Calculated properties

Task: estimate the r²SCAN with HSE06 band edges result for the N_S defect in scandium sesquisulfide (P-1) (Wyckoff position 2i (0.34, 0.62, 0.12), at the chemical potential limit that most favours the defect).
Answer: ΔEf(q = +1) with the Fermi energy at the VBM 2.01 eV and ΔEf(q = -1) with the Fermi energy at the VBM 2.44 eV